DFT results

r²SCAN-D4//rev-vdW-DF2 run on SiF4(cr), molecular lattice, sp. gr. I-43m, primitive-cell Z = 1, hypothetical packing borrowed from the Ge congener (remark: the same calculation in rev-vdW-DF2 missed its lab check on differences between like compounds; melting and decomposition are ignored) finished: log10 of the vapor pressure in Pa at -175 °C = -7.6, log10 of the vapor pressure in Pa at -125 °C = -0.7, log10 of the vapor pressure in Pa at -75 °C = 2.7, log10 of the vapor pressure in Pa at 25 °C = 5.9, temperature for a sublimation pressure of 1 Torr = 187 K
rev-vdW-DF2 run on solid Co(cod)(C5H5), molecular crystal, space group P21/c, Z = 4 in the primitive cell (remark: this method missed its lab check on differences between like compounds; melting and decomposition are ignored; this method overstates metal-organics' vapor pressures, on average over tenfold; a very soft mode may overstate the entropy and pressure; this functional's sublimation energies depend on the pseudopotentials) finished: log10 of the vapor pressure in Pa at 25 °C = -1.3, log10 of the vapor pressure in Pa at 50 °C = 0.0, log10 of the vapor pressure in Pa at 100 °C = 2.1, log10 of the vapor pressure in Pa at 150 °C = 3.7, temperature for a sublimation pressure of 1 Torr = 373 K
r²SCAN+rVV10//rev-vdW-DF2 run on solid ZnCl2, framework structure, space group Pna21, 4 formula units per primitive cell (remark: the same calculation in rev-vdW-DF2 missed its lab check on differences between like compounds; melting and decomposition are ignored) finished: log10 of the vapor pressure in Pa at 25 °C = -13.0, log10 of the vapor pressure in Pa at 250 °C = -1.6, log10 of the vapor pressure in Pa at 300 °C = -0.3, log10 of the vapor pressure in Pa at 350 °C = 0.7, temperature for a sublimation pressure of 1 Torr = 701 K
PBE0-D4//rev-vdW-DF2 run on solid Sn(C10H22Se2)Cl4 (C10H22Se2 has SMILES CCCC[Se]CC[Se]CCCC), molecular crystal, space group C2/c, Z = 2 in the primitive cell (remark: the same calculation in rev-vdW-DF2 missed its lab check on differences between like compounds; melting and decomposition are ignored; this method overstates metal-organics' vapor pressures, on average over tenfold) finished: log10 of the vapor pressure in Pa at 25 °C = -10.3, log10 of the vapor pressure in Pa at 250 °C = 2.0, log10 of the vapor pressure in Pa at 300 °C = 3.4, log10 of the vapor pressure in Pa at 350 °C = 4.6, temperature for a sublimation pressure of 1 Torr = 527 K
r²SCAN+rVV10//rev-vdW-DF2 run on solid Ni(C14H23)2 (C14H23 has SMILES CC(C)c1cc(C(C)C)c(C(C)C)[cH-]1), molecular solid crystallizing in P-1, primitive cell containing 1 formula unit (remark: the same calculation in rev-vdW-DF2 missed its lab check on differences between like compounds; melting and decomposition are ignored) finished: log10 of the vapor pressure in Pa at 25 °C = -8.3, log10 of the vapor pressure in Pa at 175 °C = 0.4, log10 of the vapor pressure in Pa at 225 °C = 2.1, log10 of the vapor pressure in Pa at 275 °C = 3.5, temperature for a sublimation pressure of 1 Torr = 498 K
r²SCAN-D4//rev-vdW-DF2 run on Zr(C5H5)2Cl2(cr), molecular crystal, space group P-1, Z = 4 in the primitive cell (remark: the same calculation in rev-vdW-DF2 missed its lab check on differences between like compounds; melting and decomposition are ignored; this method overstates metal-organics' vapor pressures, on average over tenfold) finished: log10 of the vapor pressure in Pa at 25 °C = -0.6, log10 of the vapor pressure in Pa at 100 °C = 2.6, log10 of the vapor pressure in Pa at 150 °C = 4.2, log10 of the vapor pressure in Pa at 200 °C = 5.3, temperature for a sublimation pressure of 1 Torr = 359 K
PBE0-D4//rev-vdW-DF2 run on solid Ti(C7H7)(C5H5) (C7H7 has SMILES C1=CC=C[CH-]C=C1), molecular crystal, space group Pnma, 4 formula units per primitive cell, hypothetical packing copied from the Zr analogue (remark: the same calculation in rev-vdW-DF2 missed its lab check on differences between like compounds; melting and decomposition are ignored; this method overstates metal-organics' vapor pressures, on average over tenfold) finished: log10 of the vapor pressure in Pa at 25 °C = 0.2, log10 of the vapor pressure in Pa at 75 °C = 2.3, log10 of the vapor pressure in Pa at 125 °C = 3.9, log10 of the vapor pressure in Pa at 175 °C = 5.0, temperature for a sublimation pressure of 1 Torr = 343 K
PBE0-D4//rev-vdW-DF2 run on solid Al2(NEt2)2H4, molecular crystal, space group P21/c, Z = 2 in the primitive cell (remark: the same calculation in rev-vdW-DF2 missed its lab check on differences between like compounds; melting and decomposition are ignored; this method overstates metal-organics' vapor pressures, on average over tenfold; a very soft mode may overstate the entropy and pressure) finished: log10 of the vapor pressure in Pa at 25 °C = 1.5, log10 of the vapor pressure in Pa at 50 °C = 2.6, log10 of the vapor pressure in Pa at 100 °C = 4.3, log10 of the vapor pressure in Pa at 150 °C = 5.6, temperature for a sublimation pressure of 1 Torr = 312 K
PBE0-D4//rev-vdW-DF2 run on solid Ni(C7H14NS2)2 (C7H14NS2 has SMILES CCCCN(CC)C(=S)[S-]), molecular crystal, space group P21/c, Z = 2 in the primitive cell (remark: the same calculation in rev-vdW-DF2 missed its lab check on differences between like compounds; melting and decomposition are ignored; this method overstates metal-organics' vapor pressures, on average over tenfold; a very soft mode may overstate the entropy and pressure) finished: log10 of the vapor pressure in Pa at 25 °C = -8.8, log10 of the vapor pressure in Pa at 200 °C = 2.2, log10 of the vapor pressure in Pa at 250 °C = 3.9, log10 of the vapor pressure in Pa at 300 °C = 5.4, temperature for a sublimation pressure of 1 Torr = 472 K
rev-vdW-DF2 run on solid Hf(C8H13O3)2(OiPr)2 (C8H13O3 has SMILES CC([O-])=CC(=O)OC(C)(C)C), molecular crystal, space group C2/c, 2 formula units per primitive cell (remark: this method missed its lab check on differences between like compounds; melting and decomposition are ignored; this method overstates metal-organics' vapor pressures, on average over tenfold; a very soft mode may overstate the entropy and pressure; this functional's sublimation energies depend on the pseudopotentials) finished: log10 of the vapor pressure in Pa at 25 °C = -4.6, log10 of the vapor pressure in Pa at 100 °C = 0.3, log10 of the vapor pressure in Pa at 150 °C = 2.5, log10 of the vapor pressure in Pa at 200 °C = 4.3, temperature for a sublimation pressure of 1 Torr = 413 K
r²SCAN+rVV10//rev-vdW-DF2 run on Nb2Br10(cr), molecular solid crystallizing in P-1, primitive cell containing 1 formula unit (remark: the same calculation in rev-vdW-DF2 missed its lab check on differences between like compounds; melting and decomposition are ignored) finished: log10 of the vapor pressure in Pa at 25 °C = -1.8, log10 of the vapor pressure in Pa at 75 °C = 0.6, log10 of the vapor pressure in Pa at 125 °C = 2.4, log10 of the vapor pressure in Pa at 175 °C = 3.8, temperature for a sublimation pressure of 1 Torr = 390 K
rev-vdW-DF2 run on solid Ru(C6H8)(C6H6) (C6H8 has SMILES C1=CCCC=C1), molecular crystal, P212121, Z = 4 (primitive cell) (remark: this method missed its lab check on differences between like compounds; melting and decomposition are ignored; this method overstates metal-organics' vapor pressures, on average over tenfold; a very soft mode may overstate the entropy and pressure; this functional's sublimation energies depend on the pseudopotentials) finished: log10 of the vapor pressure in Pa at 25 °C = -0.8, log10 of the vapor pressure in Pa at 50 °C = 0.5, log10 of the vapor pressure in Pa at 100 °C = 2.5, log10 of the vapor pressure in Pa at 150 °C = 4.1, temperature for a sublimation pressure of 1 Torr = 362 K
rev-vdW-DF2 run on solid Ga2(C5H10N)2H4 (C5H10N has SMILES C1CC[N-]CC1), molecular crystal, space group P21/c, Z = 2 in the primitive cell (remark: this method missed its lab check on differences between like compounds; melting and decomposition are ignored; this method overstates metal-organics' vapor pressures, on average over tenfold; this functional's sublimation energies depend on the pseudopotentials) finished: log10 of the vapor pressure in Pa at 25 °C = -1.3, log10 of the vapor pressure in Pa at 50 °C = 0.0, log10 of the vapor pressure in Pa at 100 °C = 2.2, log10 of the vapor pressure in Pa at 150 °C = 3.7, temperature for a sublimation pressure of 1 Torr = 372 K
rev-vdW-DF2 run on solid Cu(C8H5F3NO)2 (C8H5F3NO has SMILES [O-]C(=Cc1ccccn1)C(F)(F)F), molecular crystal, space group P-1, Z = 2 in the primitive cell (remark: this method missed its lab check on differences between like compounds; melting and decomposition are ignored; this method overstates metal-organics' vapor pressures, on average over tenfold; this functional's sublimation energies depend on the pseudopotentials) finished: log10 of the vapor pressure in Pa at 25 °C = -5.8, log10 of the vapor pressure in Pa at 125 °C = 0.3, log10 of the vapor pressure in Pa at 175 °C = 2.3, log10 of the vapor pressure in Pa at 225 °C = 3.8, temperature for a sublimation pressure of 1 Torr = 444 K
r²SCAN-D4//rev-vdW-DF2 run on solid Ru(C5Me5)(C5H7N2) (C5H7N2 has SMILES Cc1cc(C)[n-]n1), molecular crystal, space group P212121, 4 formula units per primitive cell (remark: the same calculation in rev-vdW-DF2 missed its lab check on differences between like compounds; melting and decomposition are ignored; this method overstates metal-organics' vapor pressures, on average over tenfold; a very soft mode may overstate the entropy and pressure) finished: log10 of the vapor pressure in Pa at 25 °C = -1.0, log10 of the vapor pressure in Pa at 75 °C = 1.6, log10 of the vapor pressure in Pa at 125 °C = 3.5, log10 of the vapor pressure in Pa at 175 °C = 5.0, temperature for a sublimation pressure of 1 Torr = 361 K
r²SCAN+rVV10//rev-vdW-DF2 run on solid C8H12Si (SMILES C=C[Si](C=C)(C=C)C=C), molecular crystal, space group Pbca, 8 formula units per primitive cell (remark: the same calculation in rev-vdW-DF2 missed its lab check on differences between like compounds; melting and decomposition are ignored) finished: log10 of the vapor pressure in Pa at -75 °C = -1.7, log10 of the vapor pressure in Pa at -25 °C = 1.8, log10 of the vapor pressure in Pa at 25 °C = 4.2, temperature for a sublimation pressure of 1 Torr = 253 K
PBE0-D4//rev-vdW-DF2 run on solid Mn(C5H5)(CO)3, molecular crystal, space group P21/c, 4 formula units per primitive cell (remark: the same calculation in rev-vdW-DF2 missed its lab check on differences between like compounds; melting and decomposition are ignored; this method overstates metal-organics' vapor pressures, on average over tenfold; a very soft mode may overstate the entropy and pressure) finished: log10 of the vapor pressure in Pa at 0 °C = 1.8, log10 of the vapor pressure in Pa at 25 °C = 2.9, log10 of the vapor pressure in Pa at 50 °C = 3.8, log10 of the vapor pressure in Pa at 100 °C = 5.3, temperature for a sublimation pressure of 1 Torr = 281 K
r²SCAN-D4//rev-vdW-DF2 run on solid Al(C3H9As)Cl3 (C3H9As has SMILES C[As](C)C), molecular crystal, P21/m symmetry, primitive-cell Z = 2, hypothetical structure with the Ga analogue as template (remark: the same calculation in rev-vdW-DF2 missed its lab check on differences between like compounds; melting and decomposition are ignored; this method overstates metal-organics' vapor pressures, on average over tenfold) finished: log10 of the vapor pressure in Pa at 25 °C = -0.3, log10 of the vapor pressure in Pa at 50 °C = 1.0, log10 of the vapor pressure in Pa at 100 °C = 3.0, log10 of the vapor pressure in Pa at 150 °C = 4.5, temperature for a sublimation pressure of 1 Torr = 350 K
r²SCAN+rVV10//rev-vdW-DF2 run on solid Co(C6H12N3S2)3 (C6H12N3S2 has SMILES CN(C)C(=S)N=C([S-])N(C)C), molecular crystal, space group Pca21, 4 formula units per primitive cell (remark: the same calculation in rev-vdW-DF2 missed its lab check on differences between like compounds; melting and decomposition are ignored; a very soft mode may overstate the entropy and pressure) finished: log10 of the vapor pressure in Pa at 25 °C = -20.5, log10 of the vapor pressure in Pa at 300 °C = -0.5, log10 of the vapor pressure in Pa at 350 °C = 1.2, log10 of the vapor pressure in Pa at 400 °C = 2.6, temperature for a sublimation pressure of 1 Torr = 655 K
r²SCAN-D4//rev-vdW-DF2 run on AsCl3(cr), molecular crystal, P212121, Z = 4 (primitive cell) (remark: the same calculation in rev-vdW-DF2 missed its lab check on differences between like compounds; melting and decomposition are ignored) finished: log10 of the vapor pressure in Pa at -75 °C = 0.9, log10 of the vapor pressure in Pa at -25 °C = 3.5, log10 of the vapor pressure in Pa at 25 °C = 5.2, temperature for a sublimation pressure of 1 Torr = 219 K
r²SCAN+rVV10//rev-vdW-DF2 run on solid Mo(C5H12N2S)(CO)5 (C5H12N2S has SMILES CN(C)C(=S)N(C)C), molecular crystal, space group P21/c, Z = 4 in the primitive cell (remark: the same calculation in rev-vdW-DF2 missed its lab check on differences between like compounds; melting and decomposition are ignored) finished: log10 of the vapor pressure in Pa at 25 °C = -5.1, log10 of the vapor pressure in Pa at 75 °C = -1.8, log10 of the vapor pressure in Pa at 125 °C = 0.8, log10 of the vapor pressure in Pa at 175 °C = 2.7, temperature for a sublimation pressure of 1 Torr = 432 K
r²SCAN-D4//rev-vdW-DF2 run on solid Tl(Me)3, molecular crystal, space group P-1 (remark: the same calculation in rev-vdW-DF2 missed its lab check on differences between like compounds; melting and decomposition are ignored; this method overstates metal-organics' vapor pressures, on average over tenfold) finished: log10 of the vapor pressure in Pa at -75 °C = -1.8, log10 of the vapor pressure in Pa at -25 °C = 1.6, log10 of the vapor pressure in Pa at 25 °C = 3.8, temperature for a sublimation pressure of 1 Torr = 259 K
r²SCAN-D4//rev-vdW-DF2 run on HgI2(cr), molecular crystal, space group Cmc21, 2 formula units per primitive cell (remark: the same calculation in rev-vdW-DF2 missed its lab check on differences between like compounds; melting and decomposition are ignored) finished: log10 of the vapor pressure in Pa at 25 °C = -0.1, log10 of the vapor pressure in Pa at 100 °C = 2.5, log10 of the vapor pressure in Pa at 150 °C = 3.7, log10 of the vapor pressure in Pa at 200 °C = 4.6, temperature for a sublimation pressure of 1 Torr = 361 K
r²SCAN-D4//rev-vdW-DF2 run on solid C9H27PSi3 (SMILES C[Si](C)(C)P([Si](C)(C)C)[Si](C)(C)C), molecular crystal, space group P21/c, Z = 4 in the primitive cell (remark: the same calculation in rev-vdW-DF2 missed its lab check on differences between like compounds; melting and decomposition are ignored) finished: log10 of the vapor pressure in Pa at 25 °C = 2.0, log10 of the vapor pressure in Pa at 75 °C = 4.0, log10 of the vapor pressure in Pa at 125 °C = 5.5, temperature for a sublimation pressure of 1 Torr = 300 K
rev-vdW-DF2 run on solid Fe(C6H5O)(C5H5) (C6H5O has SMILES [O-]C=C1C=CC=C1), molecular crystal, P212121, Z = 4 (primitive cell) (remark: this method missed its lab check on differences between like compounds; melting and decomposition are ignored; this method overstates metal-organics' vapor pressures, on average over tenfold; this functional's sublimation energies depend on the pseudopotentials) finished: log10 of the vapor pressure in Pa at 25 °C = -0.5, log10 of the vapor pressure in Pa at 75 °C = 1.8, log10 of the vapor pressure in Pa at 125 °C = 3.6, temperature for a sublimation pressure of 1 Torr = 356 K
r²SCAN+rVV10//rev-vdW-DF2 run on solid Ta(C2H6Te)Cl5 (C2H6Te has SMILES C[Te]C), molecular crystal, space group Cmc21, 2 formula units per primitive cell (remark: the same calculation in rev-vdW-DF2 missed its lab check on differences between like compounds; melting and decomposition are ignored) finished: log10 of the vapor pressure in Pa at 25 °C = -2.2, log10 of the vapor pressure in Pa at 75 °C = 0.3, log10 of the vapor pressure in Pa at 125 °C = 2.2, log10 of the vapor pressure in Pa at 175 °C = 3.7, temperature for a sublimation pressure of 1 Torr = 395 K
r²SCAN+rVV10//rev-vdW-DF2 run on Zr(NO3)4(cr), molecular crystal, P21/c symmetry, primitive-cell Z = 4, hypothetical structure with the Ti analogue as template (remark: the same calculation in rev-vdW-DF2 missed its lab check on differences between like compounds; melting and decomposition are ignored) finished: log10 of the vapor pressure in Pa at -25 °C = -4.4, log10 of the vapor pressure in Pa at 25 °C = -0.9, log10 of the vapor pressure in Pa at 75 °C = 1.5, temperature for a sublimation pressure of 1 Torr = 364 K
r²SCAN-D4//rev-vdW-DF2 run on solid Cu(C14H28N3OS)2 (C14H28N3OS has SMILES CC(C)N(C(=O)N=C([S-])N(C(C)C)C(C)C)C(C)C), molecular solid crystallizing in P-1, primitive cell containing 1 formula unit (remark: the same calculation in rev-vdW-DF2 missed its lab check on differences between like compounds; melting and decomposition are ignored; this method overstates metal-organics' vapor pressures, on average over tenfold; a very soft mode may overstate the entropy and pressure) finished: log10 of the vapor pressure in Pa at 25 °C = -9.6, log10 of the vapor pressure in Pa at 200 °C = 2.2, log10 of the vapor pressure in Pa at 250 °C = 4.1, log10 of the vapor pressure in Pa at 300 °C = 5.7, temperature for a sublimation pressure of 1 Torr = 471 K
r²SCAN-D4//rev-vdW-DF2 run on Sc(acac)3 crystal, molecular crystal, space group Pbca, 8 formula units per primitive cell, hypothetical packing copied from the V analogue (remark: the same calculation in rev-vdW-DF2 missed its lab check on differences between like compounds; melting and decomposition are ignored; this method overstates metal-organics' vapor pressures, on average over tenfold; a very soft mode may overstate the entropy and pressure) finished: log10 of the vapor pressure in Pa at 25 °C = -2.4, log10 of the vapor pressure in Pa at 75 °C = 0.8, log10 of the vapor pressure in Pa at 125 °C = 3.2, log10 of the vapor pressure in Pa at 175 °C = 5.1, temperature for a sublimation pressure of 1 Torr = 373 K
PBE0-D4//rev-vdW-DF2 run on solid Co(C14H24N2)(C5H5) (C14H24N2 has SMILES C(C=NC1CCCCC1)=NC1CCCCC1), molecular crystal, space group P-1, Z = 2 in the primitive cell (remark: the same calculation in rev-vdW-DF2 missed its lab check on differences between like compounds; melting and decomposition are ignored; this method overstates metal-organics' vapor pressures, on average over tenfold) finished: log10 of the vapor pressure in Pa at 25 °C = -2.6, log10 of the vapor pressure in Pa at 150 °C = 3.3, log10 of the vapor pressure in Pa at 200 °C = 4.7, log10 of the vapor pressure in Pa at 250 °C = 5.9, temperature for a sublimation pressure of 1 Torr = 391 K
r²SCAN+rVV10//rev-vdW-DF2 run on solid Mo(C4H6)3 (C4H6 has SMILES C=CC=C), molecular crystal, sp. gr. P63/m, Z_prim = 2, one ordered configuration of the disordered crystal (remark: the same calculation in rev-vdW-DF2 missed its lab check on differences between like compounds; melting and decomposition are ignored) finished: log10 of the vapor pressure in Pa at 25 °C = -2.3, log10 of the vapor pressure in Pa at 75 °C = 0.1, log10 of the vapor pressure in Pa at 125 °C = 1.8, log10 of the vapor pressure in Pa at 175 °C = 3.2, temperature for a sublimation pressure of 1 Torr = 408 K
r²SCAN+rVV10//rev-vdW-DF2 run on solid Ta2(OiPr)8(OMe)2, molecular solid crystallizing in P-1, primitive cell containing 1 formula unit (remark: the same calculation in rev-vdW-DF2 missed its lab check on differences between like compounds; melting and decomposition are ignored; a very soft mode may overstate the entropy and pressure) finished: log10 of the vapor pressure in Pa at 25 °C = -6.6, log10 of the vapor pressure in Pa at 100 °C = -1.2, log10 of the vapor pressure in Pa at 150 °C = 1.4, log10 of the vapor pressure in Pa at 200 °C = 3.4, temperature for a sublimation pressure of 1 Torr = 441 K